## Mg2Sn2As3(11-20) (R3m), thickness t = 6.1 Å
GGA-PBE results
specific surface energy: 0.5 J m-2